Calculated properties

[r2SCAN] a-In–Ga–Zn–O with cation ratio In:Ga:Zn = 3:2:1, O atom (bonded to 1 In, 1 Ga and 1 Zn; 2.52 Å from the defect) at interstitial H (charge +1; as a hydroxyl; nearest metals Ga at 2.4 Å, Zn at 2.7 Å, In at 2.7 Å, Ga at 2.8 Å and In at 3.2 Å) (remark: such values missed their lab check; a learned potential made the glass): ¹⁷O quadrupolar coupling constant C_Q = 4.89 MHz, quadrupolar asymmetry parameter η_Q = 0.84
[r2SCAN] amorphous GaZnO_x (Ga/Zn = 1/5), O atom (bonded to 1 Ga and 3 Zn; to 1 Ga and 2 Zn without the defect; 3.80 Å from the defect) at interstitial H (charge +1; as a hydroxyl; nearest metals Zn at 2.4 Å, Zn at 2.5 Å, Zn at 2.5 Å, Zn at 2.6 Å and Zn at 2.6 Å) (remark: such values missed their lab check; a learned potential made the glass): ¹⁷O quadrupolar coupling constant C_Q = 3.83 MHz, quadrupolar asymmetry parameter η_Q = 0.44
[LAK on r2SCAN geometries] a-In–Ga–Zn–O with cation ratio In:Ga:Zn = 5:1:3, O atom (bonded to 1 In, 1 Ga and 2 Zn; 2.78 Å from the defect) at an O vacancy holding two H (charge +2; as one H on metal and a hydroxyl; the missing O was bonded to 2 In, 1 Ga and 1 Zn; nearest metals In at 2.2 Å, Zn at 2.2 Å, In at 2.3 Å, Ga at 2.3 Å and In at 3.4 Å) (remark: such values missed their lab check; a learned potential made the glass): ¹⁷O quadrupolar coupling constant C_Q = -2.05 MHz
[LAK on r2SCAN geometries] amorphous InZnO_x (In/Zn = 1/2), O atom (bonded to 3 In and 1 Zn; 3.06 Å from the defect) at interstitial H (charge +1; as a hydroxyl; nearest metals Zn at 2.4 Å, Zn at 2.5 Å, Zn at 2.6 Å, Zn at 2.7 Å and In at 2.7 Å) (remark: such values missed their lab check; a learned potential made the glass): ¹⁷O quadrupolar coupling constant C_Q = -1.26 MHz
[r2SCAN with semicore states] amorphous In-Zn oxide (In:Zn = 5:1), O atom (bonded to 1 In and 2 Zn at 1.92 to 2.08 Å), defect-free, quenched sample 7 (remark: such values missed their lab check; a learned potential made the glass; the sign means little, as η is near 1): ¹⁷O quadrupolar coupling constant C_Q = 4.22 MHz
[r2SCAN with semicore states] amorphous In-Ga-Zn oxide (In:Ga:Zn = 1:4:1), O atom (bonded to 2 Ga and 1 Zn at 1.84 to 2.03 Å), defect-free, quenched sample 8 (remark: such values missed their lab check; a learned potential made the glass): ¹⁷O quadrupolar coupling constant C_Q = 3.76 MHz
[HSE06 on r2SCAN geometries] amorphous Ga2O3, O atom (bonded to 3 Ga; 3.30 Å from the defect) at interstitial H (charge -1; as a hydroxyl; nearest metals Ga at 2.3 Å, Ga at 2.5 Å, Ga at 2.7 Å, Ga at 2.8 Å and Ga at 3.0 Å) (remark: such values missed their lab check; a learned potential made the glass; metals trap two of the electrons; includes a lasting rearrangement of the glass): ¹⁷O quadrupolar coupling constant C_Q = 5.17 MHz
[r2SCAN] amorphous In-Ga-Zn oxide (In:Ga:Zn = 2:3:1), O atom (bonded to 2 In, 1 Ga and 1 Zn; 3.73 Å from the defect) at interstitial H (charge +1; as a hydroxyl; nearest metals Ga at 2.3 Å, In at 2.6 Å, In at 2.7 Å, In at 2.9 Å and In at 2.9 Å) (remark: such values missed their lab check; a learned potential made the glass): ¹⁷O quadrupolar coupling constant C_Q = -1.19 MHz, quadrupolar asymmetry parameter η_Q = 0.81
[r2SCAN with semicore states] amorphous InGaO_x (In/Ga = 2/1), O atom (bonded to 3 In and 1 Ga at 1.92 to 2.40 Å), defect-free, quenched sample 6 (remark: such values missed their lab check; a learned potential made the glass): ¹⁷O quadrupolar coupling constant C_Q = 2.12 MHz
[LAK on r2SCAN geometries] amorphous InZnO_x (In/Zn = 1/3), O atom (bonded to 4 Zn; 3.59 Å from the defect) at an O vacancy (charge 0; the missing O was bonded to 2 In and 2 Zn; nearest metals In at 1.5 Å, In at 2.0 Å, Zn at 2.5 Å, Zn at 2.9 Å and Zn at 3.0 Å) (remark: such values missed their lab check; a learned potential made the glass; includes a lasting rearrangement of the glass): ¹⁷O quadrupolar coupling constant C_Q = 1.84 MHz
[r2SCAN] amorphous InZnO_x (In/Zn = 2/1), O atom (bonded to 2 In and 2 Zn; 3.35 Å from the defect) at interstitial H (charge -1; as H on metal; nearest metals Zn at 1.7 Å, In at 2.1 Å, In at 3.0 Å, Zn at 3.3 Å and In at 3.9 Å) (remark: such values missed their lab check; a learned potential made the glass; usually not the lowest form at this charge): ¹⁷O quadrupolar coupling constant C_Q = 2.69 MHz, quadrupolar asymmetry parameter η_Q = 0.33
[LAK on r2SCAN geometries] amorphous In-Ga-Zn oxide (In:Ga:Zn = 2:1:3), O atom (bonded to 1 In and 3 Zn at 1.90 to 2.11 Å), defect-free, quenched sample 6 (remark: such values missed their lab check; a learned potential made the glass): ¹⁷O quadrupolar coupling constant C_Q = -2.84 MHz
[LAK on r2SCAN geometries] amorphous InGaO_x (In/Ga = 1/5), O atom (bonded to 3 Ga; 3.62 Å from the defect) at interstitial H (charge -1; as a hydroxyl; nearest metals Ga at 2.4 Å, Ga at 2.5 Å, In at 2.6 Å, Ga at 3.0 Å and Ga at 3.1 Å) (remark: such values missed their lab check; a learned potential made the glass; metals trap two of the electrons, and in HSE06 such forms are almost never as stable as charge +1): ¹⁷O quadrupolar coupling constant C_Q = 4.42 MHz
[r2SCAN] amorphous GaZnO_x (Ga/Zn = 5/1), O atom (of a hydroxyl; neighbours Ga at 1.82 Å (which has 4 O), Ga at 1.85 Å (4 O); H at 1.089 Å; 1.09 Å from the defect) at an O vacancy with two H 2.7 and 4.2 Å away (charge +2; as one H on metal and a hydroxyl; the missing O was bonded to 3 Ga; the metals nearest to the vacant site are Ga at 2.0 Å, Ga at 2.1 Å, Ga at 2.4 Å, Ga at 2.8 Å and Ga at 3.4 Å) (remark: such values missed their lab check; a learned potential made the glass): ¹⁷O quadrupolar coupling constant C_Q = 5.95 MHz, quadrupolar asymmetry parameter η_Q = 0.31
[LAK on r2SCAN geometries] amorphous InGaO_x (In/Ga = 1/2), O atom (bonded to 4 In; to 3 In without the defect; 3.57 Å from the defect) at interstitial H (charge -1; as a hydroxyl; nearest metals Ga at 2.3 Å, In at 2.5 Å, In at 2.5 Å, In at 2.8 Å and Ga at 3.1 Å) (remark: such values missed their lab check; a learned potential made the glass; metals trap two of the electrons, and in HSE06 such forms are almost never as stable as charge +1; includes a lasting rearrangement of the glass): ¹⁷O quadrupolar coupling constant C_Q = 1.84 MHz
[LAK on r2SCAN geometries] amorphous InGaO_x (In/Ga = 1/1), O atom (bonded to 3 In and 1 Ga; 2.42 Å from the defect) at interstitial H (charge -1; as H on metal; nearest metals Ga at 1.6 Å, In at 2.0 Å, Ga at 2.7 Å, In at 2.7 Å and Ga at 3.3 Å) (remark: such values missed their lab check; a learned potential made the glass; usually not the lowest form at this charge): ¹⁷O quadrupolar coupling constant C_Q = 1.28 MHz